DFT results

AlGa3La (I4mm) | hybrid DFT (HSE06) | energy of formation: -0.52 eV/atom
SnIrCoTi (I-4m2) | DFT (r2SCAN) | energy of formation: -0.43 eV/atom
InGa3N4 (P-43m) | DFT (LDA) | energy of formation: -0.54 eV/atom
Ti3Rh2Pt (P4/mmm) | rev-vdW-DF2 | energy of formation: -0.79 eV/atom
Sc3SbSe2Te4 (R3m) | WC (remark: doubtful: it includes the strain energy of another functional's geometry) | energy of formation: -1.05 eV/atom
Pb4GeSn3 (Cm) | DFT (PBEsol) | energy of formation: 0.21 eV/atom
Al2MgSr (R3m) | DFT (PBEsol) | energy of formation: -0.06 eV/atom
Al3CoSc3Si2 (P-62m) | DFT (r2SCAN) | energy of formation: -0.76 eV/atom
AlGa4AgTe8 (P-42m) | DFT (r2SCAN) | energy of formation: -0.40 eV/atom
VTiSi2C4 (Pm) | hybrid DFT (HSE06) | energy of formation: -0.07 eV/atom
TaTiSi4 (Cm) | WC (remark: doubtful: it includes the strain energy of another functional's geometry) | energy of formation: -0.18 eV/atom
InRb2CsBr4 (P2/m) | r2SCAN+rVV10 (remark: doubtful: it includes the strain energy of another functional's geometry) | energy of formation: -1.80 eV/atom